Simulation summary

Within DFT-r2SCAN, HeLu2Hf2O7 (Fd-3m) is found to have a bulk modulus B of 184 GPa.